Calculated properties

- the gas-phase ligand exchange NbH3Cp2 + Zn(C2H5)2 → NbH2(C2H5)Cp2 + ZnH(C2H5): r2SCAN-D4//ωB97X-D3(BJ) (remark: not checked against measurements) ΔH$_r$(T = 298 K) 48.1 kJ/mol
- the gas-phase ligand exchange Pt(MeCp)(CH3)3 + SiH(CH3)3 → PtH(MeCp)(CH3)2 + Si(CH3)4: r2SCAN-D4//ωB97X-D3(BJ) (remark: not checked against measurements) ΔH$_r$(T = 298 K) -59.7 kJ/mol
- vapor-phase exchange reaction [Ir(hfac)(CO)2] + AlCl3 → IrCl(CO)2 + [Al(hfac)Cl2], hfac: hexafluoroacetylacetonate: PBE0-D3(BJ)//ωB97X-D3(BJ) (remark: not checked against measurements) ΔH$_r$(T = 298 K) -24.8 kJ/mol
- gas-phase reaction Al(CH3CH(CH3)O)(CH3)2 + Si(OH)3(Si(OH)3) → Al(CH3CH(CH3)O)(Si(OH)3)(CH3) + Si(OH)3(CH3), second reactant: a molecular model of an oxygen vacancy, which is an Si-Si bond; surface modeled: silica: ωB97M-V//ωB97X-D3(BJ) (remark: not checked against measurements; the pair has a much lower bound form, so the molecule may stay on the site instead) ΔH$_r$(T = 298 K) -9.6 kJ/mol, Gibbs free energy change for the reaction at 100 °C and 1 bar -12.0 kJ/mol, Gibbs free energy change for the reaction at 200 °C and 1 bar -12.6 kJ/mol, Gibbs free energy change for the reaction at 300 °C and 1 bar -13.2 kJ/mol, Gibbs free energy change for the reaction at 400 °C and 1 bar -13.8 kJ/mol
- RuOF$_4$ + SiH(CH$_3$)$_3$ → RuH(O)F$_3$ + SiF(CH$_3$)$_3$ (gas-phase ligand exchange): r2SCAN-D4//ωB97X-D3(BJ) (remark: not checked against measurements; a species has a lower, rearranged form) ΔH$_r$(T = 298 K) -167.6 kJ/mol
- gas-phase ligand exchange TiH2CpCl + SiH4 → TiH3Cp + SiH3Cl: ωB97M-V//ωB97X-D3(BJ) (remark: not checked against measurements) ΔH$_r$(T = 298 K) 125.4 kJ/mol, Gibbs free energy change for the reaction at 100 °C and 1 bar 116.6 kJ/mol, Gibbs free energy change for the reaction at 200 °C and 1 bar 114.1 kJ/mol, Gibbs free energy change for the reaction at 300 °C and 1 bar 111.4 kJ/mol, Gibbs free energy change for the reaction at 400 °C and 1 bar 108.7 kJ/mol
- abstraction reaction Si(CH$_3$)$_4$ + F → Si(CH$_2$)(CH$_3$)$_3$ + HF in the gas phase: r2SCAN-D4//ωB97X-D3(BJ) ΔH$_r$(T = 298 K) -149.5 kJ/mol
- Mo(CH$_3$)Cl$_3$ + Al(CH$_3$)$_3$ → Mo(CH$_3$)$_2$Cl$_2$ + Al(CH$_3$)$_2$Cl (gas-phase ligand exchange): PBE0-D3(BJ)//ωB97X-D3(BJ) (remark: not checked against measurements) ΔH$_r$(T = 298 K) -41.8 kJ/mol